First-principles data

Formula & Space group & System & Method & Remark & Average electron effective mass [m_0] & observed \\
\hline
CdCl2-type cadmium dibromide & - & +3% uniaxial strain parallel to [11$\bar{2}$0] & r2SCAN+D3(BJ) & - & 0.29 & - \\
tetragonal AlBP$_{2}$ & P$\bar{4}$m2, No. 115 & - & PBEsol & - & 0.43 & - \\
ilmenite cadmium metastannate & - & - & PBEsol & - & 0.16 & - \\
trigonal ScAgSe$_{2}$ & P$\bar{3}$m1, No. 164 & - & LDA & - & 0.40 & - \\
tetragonal ordered Sc$_{0.75}$Al$_{0.25}$N & I4/mmm, No. 139 & (001) biaxial strain, ε = -0.5% & LAK & doubtful & 0.30 & - \\
rhombohedral ordered Sc$_{0.5}$Al$_{0.5}$N & R$\bar{3}$m, No. 166 & - & PBEsol & - & 0.35 & - \\
zinc-blende CdTe & F-43m & - & PBEsol & - & 0.05 & electron mass = 0.11 m_e (298 K) \\
smithsonite (zinc(II) carbonate) & R$\bar{3}$c, No. 167 & - & PBEsol & - & 0.68 & - \\